DFT results

The (221) surface of Al31Sn in Pm-3m was studied in r²SCAN, where its surface energy equals 0.96 J/m².